Relaxed structures from a DFT study of B on Mg's site next to Sc on Mg's site in MgO (Fm-3m)

They can include metastable forms, forms that only their symmetry keeps from distorting, and reference structures, such as a clean host or a free molecule. Many lattices were held, and may come from another functional. Learned potentials proposed many of the starting structures, and made any amorphous part.

A supercell with the defect (1 B, 78 Mg, 80 O and 1 Sc atoms, charge +1, net moment 1 μB), relaxed in HSE06:
160
Lattice="4.2038 8.4076 -8.4076 8.4076 8.4076 4.2038 8.4076 -8.4076 4.2038" pbc="T T T"
Mg 4.193 6.286 -6.39
Mg 6.317 8.414 -6.371
O 8.408 4.202 -6.297
O 6.283 6.327 -6.317
O 6.262 8.414 -4.25
O 8.405 2.095 -4.198
Mg 10.439 2.175 -4.188
Mg 4.198 4.209 -4.215
O 6.296 4.209 -4.209
Mg 8.385 4.223 -4.209
O 10.516 4.21 -4.199
Mg 12.602 4.266 -4.191
O 4.192 6.34 -4.245
Mg 6.286 6.316 -4.228
O 8.397 6.309 -4.215
Mg 10.502 6.317 -4.207
Mg 8.4 8.407 -4.221
O 10.514 8.404 -4.205
O 8.399 10.504 -4.211
Mg 10.506 10.501 -4.207
O 10.494 12.584 -4.204
O 12.514 1.89 -4.107
B 12.216 0.41 -3.809
O 12.517 0.109 -2.344
Mg 6.313 0 -2.103
O 8.411 0.005 -2.114
O 2.07 2.092 -2.07
Mg 4.229 2.12 -2.096
O 6.306 2.104 -2.104
Mg 8.393 2.121 -2.088
O 10.486 2.13 -2.078
O 14.698 2.102 -2.106
O 4.191 4.207 -2.105
Mg 6.301 4.216 -2.105
O 8.398 4.209 -2.111
Mg 10.491 4.221 -2.09
O 12.608 4.212 -2.108
Mg 14.726 4.213 -2.096
O 6.291 6.312 -2.12
Mg 8.394 6.302 -2.118
O 10.508 6.309 -2.108
Mg 12.614 6.317 -2.095
O 14.722 6.309 -2.097
O 8.398 8.406 -2.13
Mg 10.513 8.406 -2.121
O 12.616 8.405 -2.1
Mg 14.718 8.408 -2.103
O 16.858 8.413 -2.065
Mg 8.404 10.515 -2.119
O 10.506 10.499 -2.105
Mg 12.612 10.501 -2.099
O 14.719 10.499 -2.094
Mg 10.512 12.603 -2.112
O 12.607 12.581 -2.085
Mg 14.706 12.603 -2.109
Mg 10.445 0.015 -2.039
Mg 12.594 2.176 -2.033
Mg 8.386 8.397 -0.082
O 10.505 -4.208 0.007
Mg 6.318 -2.116 0
O 8.416 -2.108 0.002
Mg 10.513 -2.11 -0.004
O 2.304 0.001 -0.006
Mg 4.282 -0.011 0.019
O 6.324 -0.004 -0.005
Mg 8.4 -0.002 0.013
O 10.517 0.004 -0.001
Mg 2.124 2.072 0.046
O 4.224 2.119 0
Mg 6.314 2.114 0.006
O 8.404 2.098 -0.001
Mg 10.493 2.119 0.015
O 12.605 2.097 -0.001
Mg 14.718 2.102 -0.006
Mg 4.209 4.206 0.007
O 6.304 4.214 0
Mg 8.401 4.213 0.006
O 10.513 4.212 0.006
Mg 12.611 4.22 0.016
O 14.717 4.21 -0.005
Mg 16.828 4.208 -0.004
Mg 6.311 6.308 -0.004
O 8.407 6.293 -0.024
Mg 10.497 6.291 -0.021
O 12.609 6.306 0.005
Mg 14.718 6.304 0
O 16.857 6.343 0.004
Mg 19 6.288 0.008
O 10.526 8.407 -0.004
Mg 12.622 8.406 -0.012
O 14.71 8.408 0.002
Mg 16.761 8.416 0.006
Mg 10.503 10.522 -0.029
O 12.6 10.506 0.014
Mg 14.702 10.519 -0.002
Mg 12.599 0.007 0.055
O 19.159 8.516 0.094
O 8.413 8.409 1.898
Mg 6.302 -4.199 2.096
O 8.405 -4.241 2.138
Mg 10.501 -4.203 2.11
Mg 4.205 -2.101 2.091
O 6.317 -2.108 2.103
Mg 8.411 -2.1 2.102
O 10.509 -2.108 2.106
Mg 12.608 -2.103 2.104
O 4.226 0 2.112
Mg 6.317 -0.002 2.112
O 8.415 -0.005 2.103
Mg 10.507 -0.001 2.114
O 12.604 -0.001 2.104
Mg 14.7 0 2.087
Mg 4.218 2.103 2.105
O 6.31 2.096 2.101
Mg 8.407 2.096 2.1
O 10.513 2.095 2.102
Mg 12.61 2.107 2.111
O 14.708 2.1 2.088
Mg 6.313 4.199 2.108
O 8.409 4.18 2.081
Mg 10.501 4.191 2.114
O 12.613 4.203 2.099
Mg 14.72 4.199 2.099
O 16.818 4.209 2.094
O 6.315 6.329 2.122
O 10.504 6.308 2.109
Mg 12.636 6.286 2.113
O 14.724 6.307 2.096
Mg 16.824 6.298 2.095
O 18.923 6.323 2.097
O 12.615 8.408 2.086
Mg 8.377 6.305 2.155
Sc 10.432 8.398 2.18
O 10.477 -4.237 4.212
O 8.413 -2.095 4.207
Mg 10.518 -2.097 4.212
O 12.61 -2.106 4.211
Mg 8.413 0 4.206
O 10.523 -0.004 4.214
Mg 12.624 -0.002 4.209
O 14.699 0 4.178
O 8.413 2.082 4.204
Mg 10.52 2.093 4.208
O 12.621 2.095 4.208
Mg 14.711 2.1 4.189
O 16.815 2.114 4.18
Mg 8.413 4.142 4.198
O 10.533 4.177 4.206
Mg 12.611 4.203 4.208
O 14.722 4.196 4.205
Mg 16.816 4.196 4.198
O 8.415 6.11 4.197
Mg 10.457 6.302 4.234
O 12.634 6.287 4.202
O 12.613 -4.198 6.307
Mg 12.634 -2.094 6.317
Mg 14.777 0.006 6.291
Mg 12.613 2.1 6.301
O 14.716 2.099 6.322
Mg 16.77 2.07 6.284
